First-principles data

* the Σ3 (112)[1-10] symmetric tilt grain boundary in fcc Cu: r2SCAN meta-GGA min. Cu-Cu interatomic distance, d_min 2.41 angstrom